HSE06+D3 run on Cl₉Cs₃Hg₂Mn (space group No. 164) finished: theoretical energy gap including spin-orbit interaction = 1.15 eV, ρ = 4.62 g/cm³
r2SCAN+rVV10 run on rock-salt GaTe (space group Fm-3m) finished: shear elastic modulus = 25 GPa, modulus of elasticity in tension = 66 GPa
r2SCAN meta-GGA run on (010)-oriented CuHfIr surface (space group No. 74) finished: surface energy = 2.2 J m-2
r2SCAN meta-GGA run on Bi6O5F8 (space group P21/c) finished: V/N = 15 A^3/atom